Simulation summary

| Crystal | Symmetry | Case | Functional | Result | measured |
|---|---|---|---|---|---|
| GdAu2Li | Fm-3m | - | PET-OMat-S (machine-learned potential) | elastic constant C11 70.52 GPa; elastic constant C12 59.01 GPa; elastic constant C44 -17.41 GPa | - |
| HgSe (mercury selenide) | P4_2/mnm | - | DFT (LDA) | calculated E_gap 0.00 eV | HgSe (F-43m): band gap = 0.0 eV (zero-gap material) |
| Co2Ag3Cu3 | Amm2 | - | DFT-PBEsol | net magnetic moment μ 0.39 μ_B/atom | - |
| NbC | Immm | on the lattice of NbB | DFT-PBEsol | electronic density of states near the Fermi level (within about 0.4 eV) 0.395 states/eV per atom; shear modulus (VRH average) 209.8 GPa; VRH-averaged elastic modulus E 506.9 GPa; ν_H 0.208; longitudinal wave speed c_L in a polycrystal 8.572 km/s; transverse wave speed c_T in a polycrystalline solid 5.202 km/s | unstrained NbC (Fm-3m): shear modulus = 182 GPa, Young's modulus = 580 GPa; unstrained NbC (fcc, Fm-3m): Poisson's ratio = 0.21 |